Calculations on the gas-phase reaction Al(CH3CH(CH3)O)(CH3)2 + Si(NH2)(OSiH3)3 → Al(NHSi(OSiH3)3)(CH3)2 + CH3CH(CH3)OH (second reactant: a molecular model of an amino group on oxide; surface modeled: silicon oxynitride) with collision-limit rate theory on ωB97M-V//ωB97X-D3(BJ) (remark: not checked against measurements; no saddle was found, and the real rate may be far lower; the pair has a much lower bound form, so the molecule may stay on the site instead; the new group bends back onto the metal, which a surface may not allow; the path was sought to a higher form of the product, so it may be slower) yield a log10 per-collision reaction probability (upper bound, 100 °C, high-pressure limit) of -4.1, a log10 per-collision reaction probability (upper bound, 200 °C, high-pressure limit) of -3.6, a log10 per-collision reaction probability (upper bound, 300 °C, high-pressure limit) of -3.2 and a log10 per-collision reaction probability (upper bound, 400 °C, high-pressure limit) of -2.9.
Calculations on Rh(hfac)(CO)2(g) + CH3OH(g) → Rh(CH3O)(CO)2(g) + Hhfac(g) (Hhfac: hexafluoroacetylacetone (enol), hfac: hexafluoroacetylacetonate) with collision-limit rate theory on ωB97M-V//ωB97X-D3(BJ) (remark: this method missed its lab check on rates; no saddle was found, and the real rate may be far lower) yield a log10 per-collision reaction probability (upper bound, 100 °C, high-pressure limit) of -21.4, a log10 per-collision reaction probability (upper bound, 200 °C, high-pressure limit) of -16.4, a log10 per-collision reaction probability (upper bound, 300 °C, high-pressure limit) of -13.2 and a log10 per-collision reaction probability (upper bound, 400 °C, high-pressure limit) of -10.9.